Simulation summary

When silicon (space group Fd-3m) with a substitutional bismuth concentration of 1.5×10²¹ atoms/cm³ (3.12 at.%) (periodic array of neutral dopants, at the undoped r2SCAN lattice, no spin-orbit coupling) is calculated with LAK on r2SCAN geometries (remark: not checked against measurements), the conduction band edge shift ΔEc on doping (lowest split level) is -0.177 eV, the lowest-sublevel spectral weight of the split conduction band minimum (CBM) is 82 %, the energy of the second-lowest split conduction-band-edge level in the doped crystal relative to the undoped edge is 0.301 eV and the spectral weight of the second-lowest sublevel of the split CBM is 14 %.
When Si (Fd-3m) with N on 1.56% of the Si sites (7.7×10²⁰ cm⁻³) (periodic array of neutral dopants, at the undoped r2SCAN lattice, site symmetry 3m, no spin-orbit coupling) is calculated with r2SCAN meta-GGA (remark: not checked against measurements; another form is close in energy, and other methods may prefer it), the shift due to doping of the lowest-lying minority-spin state of the split conduction band minimum (CBM) is -0.127 eV, the spectral weight of the lowest level of the split conduction band edge (minority spin) is 51 %, the change in energy with doping of the next-to-lowest level split from the bottom of the conduction band, for minority spin is 0.129 eV, the share of the conduction-band-edge spectral weight in its second-lowest split component (minority spin) is 21 %, the shift on doping of the third-lowest level into which the conduction band edge splits (minority spin) is 0.316 eV and the spectral weight of the third-lowest level into which the conduction band edge splits (minority spin) is 23 %.
When InGaZnO4 (R3m) with Nb on 11.1% of the In sites (1.4×10²¹ cm⁻³) (crystal with Ga and Zn in separate layers, periodic array of neutral dopants, at the undoped r2SCAN lattice, site symmetry m, no spin-orbit coupling) is calculated with LAK on r2SCAN geometries (remark: not checked against measurements; another form is close in energy, and other methods may prefer it), the majority-spin energy shift due to doping of the lowest-lying state of the split conduction band bottom is 0.010 eV, the percentage spectral weight in the lowest-lying majority-spin level of the split conduction band bottom is 82 %, the majority-spin energy shift due to doping of the second-lowest-lying level of the split conduction band bottom is 0.378 eV and the spectral weight of the second-lowest level into which the conduction band edge splits (majority spin) is 16 %.
We ran HSE06 on r2SCAN geometries on InAs (F-43m) with Ge on 3.7% of the In sites (6.6×10²⁰ cm⁻³) (periodic array of neutral dopants, at the undoped r2SCAN+rVV10 lattice, no spin-orbit coupling) (remark: not checked against measurements) and found that its conduction band edge shift ΔEc on doping (lowest split level) is -0.312 eV, its lowest-sublevel spectral weight of the split conduction band minimum (CBM) is 79 %, its energy of the second-lowest split conduction-band-edge level in the doped crystal relative to the undoped edge is 0.614 eV and its spectral weight of the second-lowest sublevel of the split CBM is 19 %.
We ran r2SCAN meta-GGA on β-Ga2O3 (space group C2/m) doped with 1.6×10²¹ cm⁻³ W (4.17% substitution on the Ga sublattice) (periodic array of neutral dopants, site beside 6 O, at the undoped r2SCAN lattice, site symmetry m, no spin-orbit coupling) (remark: not checked against measurements; dopant states pin the Fermi level, so the carrier count is an estimate) and found that its majority-spin energy shift due to doping of the lowest-lying state of the split conduction band bottom is -0.185 eV, its percentage spectral weight in the lowest-lying majority-spin level of the split conduction band bottom is 16 %, its majority-spin energy shift due to doping of the second-lowest-lying level of the split conduction band bottom is 0.102 eV and its spectral weight of the second-lowest level into which the conduction band edge splits (majority spin) is 80 %.
When 4H-SiC (P63mc) with Sn on 6.25% of the C sites (3.0×10²¹ cm⁻³) (periodic array of neutral dopants, site beside 4 Si (hexagonal), at the undoped r2SCAN lattice, site symmetry 3m, no spin-orbit coupling) is calculated with TASK on r2SCAN geometries (remark: not checked against measurements; another form is close in energy, and other methods may prefer it; the doped cell is a semimetal; the conduction band edge is ill-defined), the conduction band edge shift ΔEc on doping (lowest split level) is -3.092 eV, the lowest-sublevel spectral weight of the split conduction band minimum (CBM) is 9 %, the energy of the second-lowest split conduction-band-edge level in the doped crystal relative to the undoped edge is -0.192 eV, the spectral weight of the second-lowest sublevel of the split CBM is 38 %, the energy change from undoped to doped crystal for the third-lowest sublevel of the conduction band minimum is 0.490 eV and the spectral weight of the third-lowest level into which the conduction band edge splits is 39 %.
When tellurium-doped 3C-SiC (F-43m) with [Te_C] = 4.5×10²⁰ cm⁻³ (0.926% of that sublattice) (periodic array of neutral dopants, at the undoped r2SCAN lattice, no spin-orbit coupling) is calculated with TASK on r2SCAN geometries (remark: not checked against measurements), the conduction band edge shift ΔEc on doping (lowest split level) is -0.372 eV, the lowest-sublevel spectral weight of the split conduction band minimum (CBM) is 31 %, the energy of the second-lowest split conduction-band-edge level in the doped crystal relative to the undoped edge is 0.005 eV and the spectral weight of the second-lowest sublevel of the split CBM is 66 %.
When phosphorus-doped 4H-SiC (P6_3mc) containing 1.0×10²¹ cm⁻³ of substitutional P_C (2.08% of that sublattice) (periodic array of neutral dopants, site beside 4 Si (hexagonal), at the undoped r2SCAN lattice, site symmetry 3m, no spin-orbit coupling) is calculated with TASK on r2SCAN geometries (remark: not checked against measurements; another form is close in energy, and other methods may prefer it), the conduction band edge shift ΔEc on doping (lowest split level) is -0.309 eV, the lowest-sublevel spectral weight of the split conduction band minimum (CBM) is 29 %, the energy of the second-lowest split conduction-band-edge level in the doped crystal relative to the undoped edge is -0.047 eV and the spectral weight of the second-lowest sublevel of the split CBM is 66 %.
When 3C-SiC (F-43m) with Sb on 6.25% of the C sites (3.0×10²¹ cm⁻³) (periodic array of neutral dopants, at the undoped r2SCAN lattice, no spin-orbit coupling) is calculated with r2SCAN meta-GGA (remark: not checked against measurements), the conduction band edge shift ΔEc on doping (lowest split level) is -1.053 eV, the lowest-sublevel spectral weight of the split conduction band minimum (CBM) is 30 %, the energy of the second-lowest split conduction-band-edge level in the doped crystal relative to the undoped edge is 0.137 eV and the spectral weight of the second-lowest sublevel of the split CBM is 66 %.
We ran LAK on r2SCAN geometries on diamond-structure Ge (Fd-3m) in which Bi replaces 0.781% of the atoms (N_Bi = 3.4×10²⁰ cm⁻³) (periodic array of neutral dopants, at the undoped r2SCAN lattice, no spin-orbit coupling, conduction band edge taken at L) (remark: not checked against measurements) and found that its conduction band edge shift ΔEc on doping (lowest split level) is -0.178 eV, its lowest-sublevel spectral weight of the split conduction band minimum (CBM) is 19 %, its energy of the second-lowest split conduction-band-edge level in the doped crystal relative to the undoped edge is -0.019 eV and its spectral weight of the second-lowest sublevel of the split CBM is 76 %.
We ran HSE06 on r2SCAN geometries on bismuth-doped 4H-SiC (P6_3mc) containing 1.0×10²¹ cm⁻³ of substitutional Bi_C (2.08% of that sublattice) (periodic array of neutral dopants, site beside 4 Si (hexagonal), at the undoped r2SCAN lattice, site symmetry 3m, no spin-orbit coupling) (remark: not checked against measurements; another form is close in energy, and other methods may prefer it; the conduction band edge is ill-defined) and found that its conduction band edge shift ΔEc on doping (lowest split level) is -0.668 eV, its lowest-sublevel spectral weight of the split conduction band minimum (CBM) is 18 %, its energy of the second-lowest split conduction-band-edge level in the doped crystal relative to the undoped edge is -0.142 eV, its spectral weight of the second-lowest sublevel of the split CBM is 13 %, its energy change from undoped to doped crystal for the third-lowest sublevel of the conduction band minimum is 0.033 eV and its spectral weight of the third-lowest level into which the conduction band edge splits is 65 %.
We ran HSE06 on r2SCAN geometries on 3C-SiC (F-43m) containing 3.0×10²¹ cm⁻³ of substitutional Ge_C (6.25% of the C sublattice) (periodic array of neutral dopants, at the undoped r2SCAN lattice, no spin-orbit coupling) (remark: not checked against measurements; the conduction band edge is ill-defined) and found that its conduction band edge shift ΔEc on doping (lowest split level) is -0.449 eV, its lowest-sublevel spectral weight of the split conduction band minimum (CBM) is 31 %, its energy of the second-lowest split conduction-band-edge level in the doped crystal relative to the undoped edge is 0.102 eV and its spectral weight of the second-lowest sublevel of the split CBM is 65 %.
We ran r2SCAN meta-GGA on Si (Fd-3m) with Te on 0.463% of the Si sites (2.3×10²⁰ cm⁻³) (periodic array of neutral dopants, at the undoped r2SCAN lattice, no spin-orbit coupling) (remark: not checked against measurements; its carriers are neither clearly free nor bound) and found that its conduction band edge shift ΔEc on doping (lowest split level) is -0.104 eV, its lowest-sublevel spectral weight of the split conduction band minimum (CBM) is 40 %, its energy of the second-lowest split conduction-band-edge level in the doped crystal relative to the undoped edge is -0.046 eV, its spectral weight of the second-lowest sublevel of the split CBM is 49 %, its energy change from undoped to doped crystal for the third-lowest sublevel of the conduction band minimum is 0.274 eV and its spectral weight of the third-lowest level into which the conduction band edge splits is 9 %.
When rhombohedral InGaZnO4 (R3m) with Tl substituting for 25% of the Ga (3.1×10²¹ dopants per cm³) (crystal with Ga and Zn in separate layers, periodic array of neutral dopants, at the undoped r2SCAN lattice, no spin-orbit coupling) is calculated with TASK on r2SCAN geometries (remark: not checked against measurements), the conduction band edge shift ΔEc on doping (lowest split level) is -0.517 eV, the lowest-sublevel spectral weight of the split conduction band minimum (CBM) is 91 %, the energy of the second-lowest split conduction-band-edge level in the doped crystal relative to the undoped edge is 2.094 eV and the spectral weight of the second-lowest sublevel of the split CBM is 7 %.
When In2O3 (cubic, Ia-3) with 6.25% Sb occupancy of the In sublattice (1.9×10²¹ cm⁻³) (periodic array of neutral dopants, site beside 6 O, at the undoped r2SCAN lattice, no spin-orbit coupling) is calculated with TASK on r2SCAN geometries (remark: not checked against measurements; the conduction band edge is ill-defined), the conduction band edge shift ΔEc on doping (lowest split level) is -0.936 eV, the lowest-sublevel spectral weight of the split conduction band minimum (CBM) is 64 %, the energy of the second-lowest split conduction-band-edge level in the doped crystal relative to the undoped edge is 1.145 eV and the spectral weight of the second-lowest sublevel of the split CBM is 34 %.
We ran LAK on r2SCAN geometries on diamond-structure Ge (Fd-3m) in which C replaces 0.463% of the atoms (N_C = 2.0×10²⁰ cm⁻³) (periodic array of neutral dopants, at the undoped r2SCAN lattice, no spin-orbit coupling, conduction band edge taken at L) (remark: not checked against measurements) and found that its conduction band edge shift ΔEc on doping (lowest split level) is -0.131 eV, its lowest-sublevel spectral weight of the split conduction band minimum (CBM) is 22 %, its energy of the second-lowest split conduction-band-edge level in the doped crystal relative to the undoped edge is -0.008 eV and its spectral weight of the second-lowest sublevel of the split CBM is 74 %.
When InP (F-43m) with Ge replacing 3.7% of the In atoms (7.3×10²⁰ cm⁻³) (periodic array of neutral dopants, at the undoped r2SCAN+rVV10 lattice, no spin-orbit coupling) is calculated with TASK on r2SCAN geometries (remark: not checked against measurements; its carriers are neither clearly free nor bound; the conduction band edge is ill-defined), the conduction band edge shift ΔEc on doping (lowest split level) is -0.576 eV, the lowest-sublevel spectral weight of the split conduction band minimum (CBM) is 35 %, the energy of the second-lowest split conduction-band-edge level in the doped crystal relative to the undoped edge is 0.168 eV and the spectral weight of the second-lowest sublevel of the split CBM is 63 %.
We ran LAK on r2SCAN geometries on rhombohedral InGaZnO4 (R3m) with W substituting for 25% of the In (3.1×10²¹ dopants per cm³) (crystal with Ga and Zn in separate layers, periodic array of neutral dopants, at the undoped r2SCAN lattice, no spin-orbit coupling) (remark: not checked against measurements; dopant states pin the Fermi level, so the carrier count is an estimate) and found that its majority-spin energy shift due to doping of the lowest-lying state of the split conduction band bottom is -0.020 eV, its percentage spectral weight in the lowest-lying majority-spin level of the split conduction band bottom is 71 %, its majority-spin energy shift due to doping of the second-lowest-lying level of the split conduction band bottom is 0.506 eV and its spectral weight of the second-lowest level into which the conduction band edge splits (majority spin) is 26 %.
We ran r2SCAN meta-GGA on Ge (Fd-3m) with N on 0.781% of the Ge sites (3.4×10²⁰ cm⁻³) (periodic array of neutral dopants, at the undoped r2SCAN lattice, no spin-orbit coupling, conduction band edge taken at L) (remark: not checked against measurements) and found that its conduction band edge shift ΔEc on doping (lowest split level) is -0.032 eV, its lowest-sublevel spectral weight of the split conduction band minimum (CBM) is 80 %, its energy of the second-lowest split conduction-band-edge level in the doped crystal relative to the undoped edge is 0.233 eV and its spectral weight of the second-lowest sublevel of the split CBM is 8 %.
We ran LAK on r2SCAN geometries on rhombohedral InGaZnO4 (R3m) with Ce substituting for 11.1% of the Ga (1.4×10²¹ dopants per cm³) (crystal with Ga and Zn in separate layers, periodic array of neutral dopants, at the undoped r2SCAN lattice, no spin-orbit coupling) (remark: not checked against measurements; dopant states pin the Fermi level, so the carrier count is an estimate) and found that its majority-spin energy shift due to doping of the lowest-lying state of the split conduction band bottom is 0.078 eV, its percentage spectral weight in the lowest-lying majority-spin level of the split conduction band bottom is 76 %, its majority-spin energy shift due to doping of the second-lowest-lying level of the split conduction band bottom is 0.787 eV and its spectral weight of the second-lowest level into which the conduction band edge splits (majority spin) is 15 %.
We ran TASK on r2SCAN geometries on InAs (F-43m) with C replacing 1.56% of the In atoms (2.8×10²⁰ cm⁻³) (periodic array of neutral dopants, at the undoped r2SCAN+rVV10 lattice, no spin-orbit coupling) (remark: not checked against measurements; its carriers are neither clearly free nor bound; the conduction band edge is ill-defined) and found that its conduction band edge shift ΔEc on doping (lowest split level) is -0.398 eV, its lowest-sublevel spectral weight of the split conduction band minimum (CBM) is 60 %, its energy of the second-lowest split conduction-band-edge level in the doped crystal relative to the undoped edge is 0.476 eV and its spectral weight of the second-lowest sublevel of the split CBM is 37 %.
We ran TASK on r2SCAN geometries on nitrogen-doped 4H-SiC (P6_3mc) containing 3.0×10²¹ cm⁻³ of substitutional N_Si (6.25% of that sublattice) (periodic array of neutral dopants, site beside 4 C (quasi-cubic), at the undoped r2SCAN lattice, site symmetry m, no spin-orbit coupling) (remark: not checked against measurements; another form is close in energy, and other methods may prefer it) and found that its shift due to doping of the lowest-lying minority-spin state of the split conduction band minimum (CBM) is -0.006 eV, its spectral weight of the lowest level of the split conduction band edge (minority spin) is 26 %, its change in energy with doping of the next-to-lowest level split from the bottom of the conduction band, for minority spin is 0.143 eV, its share of the conduction-band-edge spectral weight in its second-lowest split component (minority spin) is 24 %, its shift on doping of the third-lowest level into which the conduction band edge splits (minority spin) is 0.271 eV and its spectral weight of the third-lowest level into which the conduction band edge splits (minority spin) is 29 %.
When substitutionally doped 2H-MoSe2 (P63/mmc, Br on Se, site fraction 6.25%, N_Br = 2.0×10²¹ cm⁻³) (bulk layered crystal, periodic array of neutral dopants, at the undoped r2SCAN+rVV10 lattice, no spin-orbit coupling) is calculated with HSE06 on r2SCAN+rVV10 geometries (remark: not checked against measurements; its carriers are neither clearly free nor bound; the conduction band edge is ill-defined), the majority-spin energy shift due to doping of the lowest-lying state of the split conduction band bottom is -0.836 eV, the percentage spectral weight in the lowest-lying majority-spin level of the split conduction band bottom is 15 %, the majority-spin energy shift due to doping of the second-lowest-lying level of the split conduction band bottom is -0.224 eV, the spectral weight of the second-lowest level into which the conduction band edge splits (majority spin) is 38 %, the shift on doping of the third-lowest level into which the conduction band edge splits (majority spin) is -0.111 eV and the spectral weight of the third-lowest level into which the conduction band edge splits (majority spin) is 19 %.
When aluminum-doped 4H-SiC (P6_3mc) containing 3.0×10²¹ cm⁻³ of substitutional Al_C (6.25% of that sublattice) (periodic array of neutral dopants, site beside 4 Si (hexagonal), at the undoped r2SCAN lattice, site symmetry 3m, no spin-orbit coupling) is calculated with HSE06 on r2SCAN geometries (remark: not checked against measurements; another form is close in energy, and other methods may prefer it; the conduction band edge is ill-defined), the shift due to doping of the lowest-lying minority-spin state of the split conduction band minimum (CBM) is -0.410 eV, the spectral weight of the lowest level of the split conduction band edge (minority spin) is 12 %, the change in energy with doping of the next-to-lowest level split from the bottom of the conduction band, for minority spin is -0.012 eV, the share of the conduction-band-edge spectral weight in its second-lowest split component (minority spin) is 48 %, the shift on doping of the third-lowest level into which the conduction band edge splits (minority spin) is 0.029 eV and the spectral weight of the third-lowest level into which the conduction band edge splits (minority spin) is 12 %.